Computed values

A neutral native tellurium interstitial in MnBi$_{2}$Se$_{2}$Te$_{2}$ (P1) (28-atom supercell) was studied in DFT-LDA, where its net spin magnetic moment per cell equals 0.000 Bohr magnetons and its maximum spin magnetic moment on a single atom equals 4.356 Bohr magnetons.
Within AM05, a neutral zinc vacancy defect in ilmenite-type zinc metatitanate (R$\bar{3}$) (40-atom supercell) is found to have a net spin magnetic moment per cell of 1.992 Bohr magnetons and a maximum spin magnetic moment on a single atom of 0.145 Bohr magnetons.
Within PBEsol+U, nitrogen on the oxygen site in rutile titanium(IV) oxide (P4$_{2}$/mnm) (doped at 1 in 16, biaxially strained by -1.2% in the (001) plane) is found to have a net spin magnetic moment per cell of 1 Bohr magnetons and a maximum spin magnetic moment on a single atom of 0.526 Bohr magnetons.
Within rSCAN, Mg substituting for Al in LiAlS2 (R3m) (1 in 7) (remark: doubtful: the moment doesn't fit the electron count, so bands are partly filled on this k-mesh) is found to have a net spin magnetic moment per cell of 0.747 Bohr magnetons and a maximum spin magnetic moment on a single atom of 0.145 Bohr magnetons.
Within GGA-PBE, N substituting for S (6-fold site) in Rb2GeS3 (C2/m) (5.56% N) is found to have a net spin magnetic moment per cell of 1.005 Bohr magnetons and a maximum spin magnetic moment on a single atom of 0.554 Bohr magnetons.
Tantalum on the tin site in SnSiO$_{4}$ (I4$_{1}$/amd) (25% Ta doping) was studied in GGA-PBE (remark: doubtful), where its net spin magnetic moment per cell equals 0.256 Bohr magnetons and its maximum spin magnetic moment on a single atom equals 0.043 Bohr magnetons.
Within BLYP, a neutral vacant thallium site in VTlC2 (No. 160) (28-atom cell) (remark: doubtful: the moment doesn't fit the electron count, so bands are partly filled on this k-mesh) is found to have a net spin magnetic moment per cell of 0.791 Bohr magnetons and a maximum spin magnetic moment on a single atom of 0.151 Bohr magnetons.
Ga substituting for Sn (4-fold site) in SnSi2CGe2 (P3m1) (25% Ga) was studied in GGA-PBE (remark: doubtful), where its net spin magnetic moment per cell equals 0.085 Bohr magnetons and its maximum spin magnetic moment on a single atom equals 0.029 Bohr magnetons.
A neutral chlorine vacancy defect (site 2 of 3) in Cs$_{6}$Cl$_{5}$Br (Cmmm) (24-atom supercell) was studied in MS2, where its net spin magnetic moment per cell equals 1 Bohr magnetons and its maximum spin magnetic moment on a single atom equals 0.013 Bohr magnetons.
Within DFT-LDA, neutral antisite sulfur on the phosphorus sublattice (site 2 of 2) in SnPS$_{3}$ (Pc) (40-atom supercell) is found to have a net spin magnetic moment per cell of 0.954 Bohr magnetons and a maximum spin magnetic moment on a single atom of 0.253 Bohr magnetons.
Germanium on the phosphorus site in Al$_{2}$NP (R3m) (25% Ge doping) was studied in WC (remark: doubtful), where its net spin magnetic moment per cell equals 0.001 Bohr magnetons and its maximum spin magnetic moment on a single atom equals 0.000 Bohr magnetons.
Platinum on the gold site in rubidium auride (Pm$\bar{3}$m) (12.5% Pt doping) was studied in GGA-PBEsol (remark: doubtful), where its net spin magnetic moment per cell equals 0.481 Bohr magnetons and its maximum spin magnetic moment on a single atom equals 0.341 Bohr magnetons.
P substituting for S in rock-salt SrS (Fm-3m) (1 in 27) was studied in r2SCAN+D3(BJ), where its net spin magnetic moment per cell equals 1 Bohr magnetons and its maximum spin magnetic moment on a single atom equals 0.547 Bohr magnetons.
Within GGA-PBE, oxygen on the nitrogen site (site 4 of 4) in Ga$_{5}$AlN$_{6}$ (R3) (16.7% O doping) (remark: doubtful) is found to have a net spin magnetic moment per cell of 0.236 Bohr magnetons and a maximum spin magnetic moment on a single atom of 0.018 Bohr magnetons.
A neutral cadmium vacancy defect in CdZnSe$_{2}$ (P$\bar{4}$m2) (32-atom supercell) was studied in GGA-PBE (remark: doubtful: the moment doesn't fit the electron count, so bands are partly filled on this k-mesh), where its net spin magnetic moment per cell equals 0.883 Bohr magnetons and its maximum spin magnetic moment on a single atom equals 0.133 Bohr magnetons.
Neutral chlorine on the platinum site in PtCs2Cl3F3 (No. 42) (36-atom cell) was studied in r2SCAN+rVV10, where its net spin magnetic moment per cell equals 1 Bohr magnetons.
Neutral antisite zirconium on the vanadium sublattice in ZrVF$_{6}$ (I4/mmm) (32-atom supercell) was studied in RPBE, where its net spin magnetic moment per cell equals 1 Bohr magnetons and its maximum spin magnetic moment on a single atom equals 2.592 Bohr magnetons.
A neutral gallium vacancy defect in InGaS$_{3}$ (R3c) (40-atom supercell) was studied in GGA-PBEsol (remark: doubtful), where its net spin magnetic moment per cell equals 0.351 Bohr magnetons and its maximum spin magnetic moment on a single atom equals 0.045 Bohr magnetons.
Within GGA-PBEsol, platinum on the chromium site in cadmium thiochromite thiospinel (12.5% Pt doping) (remark: doubtful: the moment doesn't fit the electron count, so bands are partly filled on this k-mesh) is found to have a net spin magnetic moment per cell of 20.11 Bohr magnetons and a maximum spin magnetic moment on a single atom of 2.698 Bohr magnetons.
Carbon on the nitrogen site in wurtzite indium mononitride (P6$_{3}$mc) (site fraction 1/18) was studied in GGA-PBE (remark: doubtful), where its net spin magnetic moment per cell equals 0.355 Bohr magnetons and its maximum spin magnetic moment on a single atom equals 0.063 Bohr magnetons.
Within mBJ, a neutral native aluminum interstitial in Al$_{3}$InO$_{6}$ (R3) (40-atom supercell) (remark: doubtful) is found to have a net spin magnetic moment per cell of 1 Bohr magnetons.
Gallium on the silicon site (site 1 of 2) in GeSi$_{5}$N$_{8}$ (I$\bar{4}$) (site fraction 1/10) was studied in GGA-PBEsol, where its net spin magnetic moment per cell equals 0.968 Bohr magnetons and its maximum spin magnetic moment on a single atom equals 0.068 Bohr magnetons.
Within GGA-PBE, a neutral nitrogen vacancy defect (next to 3 Al and 1 Ga) in Ga$_{2}$AlN$_{3}$ (P6$_{3}$mc) (36-atom supercell) (remark: doubtful: the moment doesn't fit the electron count, so bands are partly filled on this k-mesh) is found to have a net spin magnetic moment per cell of 0.800 Bohr magnetons and a maximum spin magnetic moment on a single atom of 0.042 Bohr magnetons.
Within PBE+D3(BJ), a neutral native chlorine interstitial in bismuth tellurium chloride (P6$_{3}$mc) (+1.6% biaxial strain in the (0001) plane of the ordered structure, 24-atom supercell) (remark: doubtful: the moment doesn't fit the electron count, so bands are partly filled on this k-mesh) is found to have a net spin magnetic moment per cell of 0.556 Bohr magnetons and a maximum spin magnetic moment on a single atom of 0.072 Bohr magnetons.